Calculations on PdNiSi (F-43m, No. 216) with PBE yield an atomic volume of 14.6 Å³ per atom. Calculations on Si₅GeN₈ (Pm, No. 6) (-2.4% isotropic strain within the (100) plane) with PBEsol yield an atomic volume of 10.5 Å³ per atom.